First-principles data

Q: What does DFT-PBEsol give for Sr2Au2AsP in Amm2?
A: The energy of mixing from SrAuP and SrAuAs in the Cmc21 structure is 1.491 meV/atom.